{"formula": "(001)-oriented PtCu8 surface", "sg": "#139", "case": "t_film = 5.4 Å", "xc": "PET-MAD-S 1.6 (machine-learned potential)", "surface energy [J/m2]": 1.78}
{"formula": "(100)-oriented Al4PAs2Sb surface", "sg": "#121", "case": "t_film = 8.6 Å", "xc": "PBEsol", "surface energy [J/m2]": 1.10}
{"formula": "(101)-oriented NbAu4 surface", "sg": "#139", "case": "t_film = 11.4 Å", "xc": "r2SCAN", "surface energy [J/m2]": 1.45}
{"formula": "(100)-oriented Hf3CSb surface", "sg": "#63", "case": "t_film = 3.5 Å", "xc": "MS0", "remark": "doubtful: it includes the strain energy of another functional's geometry", "surface energy [J/m2]": 2.03}
{"formula": "Li2WO4-IV", "sg": "C2/c", "case": "(100) surface, 9.8 Å film", "xc": "r2SCAN+D3(BJ)", "surface energy [J/m2]": 0.61}
{"formula": "(110)-oriented iron disilicide surface", "sg": "#225", "case": "t_film = 7.6 Å", "xc": "r2SCAN", "surface energy [J/m2]": 1.65}
{"formula": "(110)-oriented MgZrPtPd surface", "sg": "#216", "case": "t_film = 11.4 Å", "xc": "EAM (force field)", "surface energy [J/m2]": 1.46}
{"formula": "(010)-oriented Al2AsSb surface", "sg": "#26", "case": "t_film = 14.4 Å", "xc": "LDA", "surface energy [J/m2]": 0.66}
{"formula": "(010)-oriented CoFe surface", "sg": "#67", "case": "t_film = 7.9 Å", "xc": "PBEsol", "surface energy [J/m2]": 2.66}
{"formula": "(010)-oriented Rb2PdO2 surface", "sg": "#36", "case": "t_film = 11.2 Å", "xc": "PBEsol", "surface energy [J/m2]": 0.58}
{"formula": "(100)-oriented Ba2ThS6 surface", "sg": "#137", "case": "t_film = 5.5 Å", "xc": "r2SCAN+SOC", "remark": "doubtful: it includes the strain energy of another functional's geometry", "surface energy [J/m2]": 0.47}
{"formula": "(001)-oriented Ta2Pd4Au3 surface", "sg": "#12", "case": "t_film = 16.3 Å", "xc": "HSE06", "remark": "doubtful: it includes the strain energy of another functional's geometry", "surface energy [J/m2]": 1.69}
{"formula": "(10-11)-oriented CdPbO3 surface", "sg": "#148", "case": "t_film = 9.3 Å", "xc": "r2SCAN", "surface energy [J/m2]": 1.22}
{"formula": "(11-20)-oriented Ir2InO6 surface", "sg": "#162", "case": "t_film = 5.1 Å", "xc": "PBEsol", "remark": "doubtful: the reference from which the result counts may be unsound", "surface energy [J/m2]": 1.39}
{"formula": "(010)-oriented Al3B2P4As surface", "sg": "#8", "case": "t_film = 5.3 Å", "xc": "PBEsol+D3(BJ)", "remark": "doubtful: it includes the strain energy of another functional's geometry", "surface energy [J/m2]": 1.35}
{"formula": "(110)-oriented Sc2RuIr surface", "sg": "#225", "case": "t_film = 6.7 Å", "xc": "PBEsol", "surface energy [J/m2]": 2.28}
{"formula": "(11-20)-oriented Sr2YSbO6 surface", "sg": "#148", "case": "t_film = 11.7 Å", "xc": "r2SCAN+D3(BJ)-ATM", "surface energy [J/m2]": 1.45}
{"formula": "(101)-oriented La3W2N6 surface", "sg": "#139", "case": "t_film = 7.8 Å", "xc": "rev-vdW-DF2", "remark": "doubtful: it includes the strain energy of another functional's geometry", "surface energy [J/m2]": 1.53}
{"formula": "(110)-oriented SrCuMnSe3 surface", "sg": "#63", "case": "t_film = 11.2 Å", "xc": "PBEsol", "surface energy [J/m2]": 0.47}
{"formula": "(110)-oriented VRh surface", "sg": "#123", "case": "t_film = 21.0 Å", "xc": "r2SCAN", "surface energy [J/m2]": 2.76}
{"formula": "Sr3Al2Ge2", "sg": "Immm", "case": "(010) surface, 7.2 Å film", "xc": "r2SCAN+rVV10", "remark": "doubtful: it includes the strain energy of another functional's geometry", "surface energy [J/m2]": 1.02}
{"formula": "(0001)-oriented Co2CuSn4 surface", "sg": "#166", "case": "t_film = 8.7 Å", "xc": "HSE03", "remark": "doubtful: it includes the strain energy of another functional's geometry", "surface energy [J/m2]": 0.94}
{"formula": "(100)-oriented Na4InBr5 surface", "sg": "#87", "case": "t_film = 19.2 Å", "xc": "r2SCAN+D4", "surface energy [J/m2]": 0.21}
{"formula": "(001)-oriented BiF2Cl surface", "sg": "#63", "case": "t_film = 3.6 Å", "xc": "PET-MAD-S 1.6 (machine-learned potential)", "surface energy [J/m2]": 0.33}
{"formula": "(11-20)-oriented Sc4Ag2ZnGa surface", "sg": "#166", "case": "t_film = 4.7 Å", "xc": "HISS", "remark": "doubtful: it includes the strain energy of another functional's geometry", "surface energy [J/m2]": 1.38}
{"formula": "Rh6CuAl5", "sg": "Cmmm", "case": "(010) surface, 6.3 Å film", "xc": "r2SCAN+D3(BJ)-ATM", "surface energy [J/m2]": 2.51}
{"formula": "(110)-oriented KNaPdSe2 surface", "sg": "#36", "case": "t_film = 14.3 Å", "xc": "HSE06", "remark": "doubtful: it includes the strain energy of another functional's geometry", "surface energy [J/m2]": 0.85}
{"formula": "Rb2CdO2", "sg": "Pbcn", "case": "(001) surface, 12.6 Å film", "xc": "SG4", "remark": "doubtful: it includes the strain energy of another functional's geometry", "surface energy [J/m2]": 0.33}
{"formula": "HfNiP", "sg": "Pnma", "case": "(010) surface, 5.5 Å film", "xc": "r2SCAN", "surface energy [J/m2]": 2.18}
{"formula": "(100)-oriented ScCuSe2 surface", "sg": "#12", "case": "t_film = 12.5 Å", "xc": "PET-OMAD-S (machine-learned potential)", "surface energy [J/m2]": 0.30}
{"formula": "(101)-oriented Pt4PdNi5 surface", "sg": "#123", "case": "t_film = 10.6 Å", "xc": "PBEsol", "remark": "doubtful: the cells may differ in a second way, such as a distortion that only some of them made, so their differences needn't come from the stated change", "surface energy [J/m2]": 2.33}
{"formula": "O3-NaTiS2", "sg": "R-3m", "case": "(11-20) surface, 6.9 Å film", "xc": "SevenNet-l3i5 (machine-learned potential)", "surface energy [J/m2]": 0.44}